| Compound | Space group | System | Functional | Remark | Work function [eV] |
|---|---|---|---|---|---|
| monoclinic TaMnTe2 | P2_1/c, no. 14 | atomically thin sheet, 2L | DFT (LDA) | - | 4.45 |
| CeRh2Ge2 | I4/mmm | (100) surface, 8.2 Å film | HISS | doubtful | 4.03 |